We ran DFT-r2SCAN on an In atom (bonded to 6 O at 2.11 to 2.37 Å) in a-InGaZnO₄ at a low density of 5.24 g/cm³ (defect-free, quenched sample 1) (remark: such values missed their lab check, which had only other elements; a learned potential made the glass) and found that its ¹¹⁵In nuclear quadrupole coupling constant (C_Q) is -143 MHz and its EFG tensor asymmetry is 0.71.